formula, space group, case, functional, remark, result
β-Ga2O3, C2/m, "Cr on Ga's site, on the Ga site with 6 O neighbours at a mean 2.00 Å, net spin 1 μB at charge +2 and 2 μB at charge +1, in a metastable form at charge +2", HISS, may be a broken-symmetry spin state; the host also self-traps holes; such values missed their lab check, vertical photoionisation energy for hole release from charge state +2 2.09 eV
m-hafnia, -, "nitrogen on the oxygen site neighboring hydrogen in an interstitial position, O site with Hf coordination number 3 and average bond distance 2.08 Å, supercell moment 1 μB for charge +3, 0 μB for charge +2, metastable atomic arrangement for charge +3", HSE06 hybrid DFT, it has rearranged away from the named sites; one charge is never the lowest (negative U); the pair isn't bound at some charges; the host also self-traps holes; such energies were too low in their lab check, vertical photoionisation energy for hole release from charge state +3 2.00 eV
monoclinic zirconium dioxide, P2₁/c, "indium on the zirconium site, net magnetization 1 μB (q = 0), 0 μB (q = -1)", HSE06 hybrid DFT, the same atoms are lower as another defect; the host also self-traps holes; such energies were too low in their lab check, vertical photoionisation energy for hole release from charge state 0 2.13 eV
β-Si3N4, P63/m, "Y on Si's site, net spin 1 μB at charge -2 and 0 μB at charge -3, in a metastable form at charge -2", HSE06 hybrid DFT, one charge is never the lowest (negative U); such energies were too low in their lab check, "vertical excitation energy from the defect level to the CBM, initial charge state -3 2.72 eV; vertical optical emission energy, defect to valence band, charge -3 before capture 3.04 eV"